crystal & symmetry & functional & shortest Pd nearest-neighbour distance [angstrom] & d$_{max}$ from Pd to its first coordination shell [angstrom] \\
\hline
PdGeS$_{4}$ & P2/m & r2SCAN+rVV10 & 2.378 & 2.386 \\
V2Pd8NiRu & C2/m & r²SCAN & 2.657 & 2.764 \\